DFT results

We ran r2SCAN on monoclinic NpO8PaZn2 [C2/m, No. 12] and found that its electron DOS mass mde is 28 mₑ, its effective conduction band density of states (300 K) is 3.7e+21 cm^-3, its energy separation between the two lowest conduction bands is 0.41 eV, its hole effective mass mp* is 2.0 mₑ, its density of states effective mass of holes is 5.9 mₑ and its VB effective density of states at 300 K is 3.6e+20 cm^-3. We ran r2SCAN+rVV10 on RbOsBr6 [R-3m] and found that its electron DOS mass mde is 6.6 mₑ, its effective conduction band density of states (300 K) is 4.2e+20 cm^-3, its spacing of the two lowest conduction bands in the spin channel of the CBM is 0.04 eV, its hole effective mass mp* is 1.3 mₑ, its density of states effective mass of holes is 1.4 mₑ and its VB effective density of states at 300 K is 4.3e+19 cm^-3. We ran r2SCAN on monoclinic F8HgLiPd2 [C2/m, No. 12] and found that its electron DOS mass mde is 8.2 mₑ, its effective conduction band density of states (300 K) is 5.9e+20 cm^-3, its spacing of the two lowest conduction bands in the spin channel of the CBM is 0.54 eV, its hole effective mass mp* is 9.6 mₑ, its density of states effective mass of holes is 14 mₑ and its VB effective density of states at 300 K is 1.3e+21 cm^-3. When orthorhombic chromic anhydride [Amm2, No. 38] is calculated with r2SCAN+rVV10, the electron DOS mass mde is 2.3 mₑ, the effective conduction band density of states (300 K) is 8.5e+19 cm^-3, the energy separation between the two lowest conduction bands is 0.53 eV, the hole effective mass mp* is 2.2 mₑ, the density of states effective mass of holes is 5.0 mₑ and the VB effective density of states at 300 K is 2.8e+20 cm^-3.